| Crystal | Space group | Case | Functional | Remark | Result |
|---|---|---|---|---|---|
| NaSrRu2O6 | Pmc21 | neutral Na vacancy, 40-atom cell | PBEsol | - | maximum spin magnetic moment on a single atom 0.677 μ_B |
| Y2RuIn3 | P63/mmc | - | TASK | - | calculated E_gap 0.00 eV |
| MgScNO | P4/mmm | neutral point defect v_{N}, 32-atom cell, from the pure elements | r2SCAN+rVV10 | doubtful: it includes the strain energy of another functional's geometry | energy of formation 4.91 eV |
| Fe₃Co | Cmmm | - | r²SCAN | - | unit-cell parameter a 5.704 angstrom; lattice constant b 11.35 angstrom; length of lattice vector c 2.834 angstrom |